According to r²SCAN, AgMgGaF6 in P-31c, trigonal has a shear modulus of 18.9 GPa, a Young modulus of 51.1 GPa, a ν of 0.35, a density ρ of 4.35 g/cm³, a K of 49.7 GPa and a universal anisotropic index of 1.4.

According to r²SCAN, LaZrNi8B2 in P6/mmm has a shear modulus of 81.7 GPa, a Young modulus of 212 GPa, a ν of 0.30, a density ρ of 8.20 g/cm³, a K of 176 GPa and a universal anisotropic index of 0.02.